First-principles data

Al4SSe4Te [#25], +3% (100) biaxial strain, out-of-plane dimension fixed by HLE17 → computed minimum direct band gap 2.747 eV
Ga2S2Se [#166], in the unit cell of Sc2S2Se by r2SCAN meta-GGA (remark: doubtful: the gap is so narrow that the bands may be crossed or inverted) → computed minimum direct band gap 0.580 eV
CF5NS2 [P-1], +2% biaxial strain in the (100) plane by HSE06+D3 → computed minimum direct band gap 4.833 eV
C4H7I2NS2 [#9], +2.4% uniaxial strain parallel to [010] by r2SCAN+D3(BJ) → computed minimum direct band gap 2.538 eV
AsS2Sb2 [#12], +4.5% (100) biaxial strain by optPBE-vdW → computed minimum direct band gap 0.524 eV
Cd2Te7Zn5 [#160], +1% (0001) biaxial strain by HSE06 hybrid DFT → computed minimum direct band gap 1.774 eV
In3Al3P4As2 [P3m1] by r2SCANh → computed minimum direct band gap 1.965 eV
Cd4OS3 [Pmn21], -1.5% uniaxial strain along [100] by LC-ωPBE → computed minimum direct band gap 6.675 eV